1. K2LiGaF6 (Fm-3m), Zn substituting for Ga, 1 in 4: TASK theoretical width of the largest electronic gap close to EF 9.287 eV, theoretical energy of the lowest unoccupied state relative to the highest occupied state 0.000 eV